Calculated properties

Sr2AgGe2 (C2/m), neutral missing Ag atom, relative to the pure elements, supercell of 30 atoms by HSE06 hybrid DFT (remark: doubtful: it includes the strain energy of another functional's geometry) → defect formation enthalpy ΔH_f 1.0 eV
CaY3Al8 (R3m), Ga substituting for Al (site 3 of 4), 1 in 32 by DFT (PBEsol) → energy of substitution -0.2 eV
Ti2RuAu (110) surface (P4/mmm), film 4.3 angstroms in thickness by BEEF-vdW (remark: doubtful: it includes the strain energy of another functional's geometry) → surface energy 1.7 J/m^2
Au3Ag2In (100) surface (Pmmn), film 4.8 angstroms in thickness by r2SCAN meta-GGA (remark: doubtful) → electronic DOS in a window of about ±0.2 eV centered on the Fermi energy 0.410 states/eV per atom